In-terminated InP(001)/HfO₂ heterostructure, model's 2 Hf atoms bonded to five O in the amorphous HfO2 in a stack by PBEsol on HSE06 geometries (remark: atoms' shifts narrowly missed their lab check; one small model of the interface; the frozen core made Hf's shifts 21% too large in test molecules) → average initial-state hafnium 4f core-level binding energy shift with respect to the mean line position within the amorphous HfO₂ -0.12 eV, lowest initial-state Hf 4f BE shift with respect to the average line position inside the a-HfO₂ -0.23 eV, highest initial-state contribution to the hafnium 4f binding-energy shift relative to the mean line inside the a-HfO₂ -0.01 eV
BAs (boron arsenide) [F4̄3m], in tension along [110], other stresses relaxed by RPBE (remark: the same calculation in r2SCAN missed its lab check) → ideal tensile strength (first maximum of the true stress) 29.7 GPa
Si vacancy with added 3 H near the interface of HfO2/SiO2 on Si0.75Ge0.25(001) strained to Si, 3.1 Å into the Si0.75Ge0.25 from interface 1, the upper (001) face of Si0.75Ge0.25 against SiO2 by TASK (remark: one site in one model; shallow levels aren't counted) → charge state with minimum formation energy at the Si₀.₇₅Ge₀.₂₅ VBM 0.00 e, q(EF = E_CBM), Si₀.₇₅Ge₀.₂₅ -1 e
AlN(0001) with 3/4 ML NH₂ and 1/4 ML NH₃ on the top-layer Al atoms, reaction N-H* + Ru(dmbd)(CO)3 → N-Ru(CO)3(dmbd·H)* (Ru(dmbd)(CO)3 = tricarbonyl(2,3-dimethylbutadiene)ruthenium), 1.00 nm² cell by r2SCAN+rVV10 (remark: not checked against measurements; includes a surface proton's move; the polar slab has an unscreened field) → reaction energy before product desorption, relative to the separated reactants 1.79 eV
Σ11 (113)[1-10] symmetric tilt grain boundary in L12 Al3Sc by r2SCAN (remark: not checked against measurements) → work of separation of the interface 2.57 J/m^2
oxygen vacancy in amorphous In–Ga–O (In:Ga = 1:2), 180-atom sample no. 4, Fermi level at the conduction band minimum, against ½O2 by r2SCAN (remark: a learned potential made the glass; not checked against measurements; corrected for the glass's own relaxation) → formation plus migration energy for long-range diffusion, from the lowest-energy site, charge state +2 3.33 eV
the reaction IrCp(CO)2* → Ir(CO)2* + (Cp)* on Ir(211) by harmonic transition-state theory on rev-vdW-DF2 (remark: this method missed its lab check on barriers; the barrier may be too low, as DFT didn't follow the whole path; it probably has a faster way to split; an earlier saddle may be higher) → lg(k_rev/s⁻¹) at 300 °C, site-normalised, unit coverages 5.7, log10 of the probability of reaction per surface impingement from the gas at 300 °C 0.0
pristine copper (111) surface, one impact of a neutral 25 eV O atom, incident along the normal, aimed at a point 0.1 Å from the highest Cu atom, on a line that passes 0.10 Å from Cu at the top and 1.36 Å from Cu 2.1 Å below the top, slab at 0 K, depths below the host's highest atom, negative above it by r2SCAN molecular dynamics (remark: one trajectory, not a mean) → E_kin of the projectile at 0.5 fs 24.65 eV, E_kin of the projectile at 4.1 fs 26.26 eV, E_kin of the projectile at 7.6 fs 27.59 eV, E_kin of the projectile at 12.2 fs 0.77 eV, E_kin of the projectile at 13.5 fs 3.23 eV, E_kin of the projectile at 19.1 fs 11.00 eV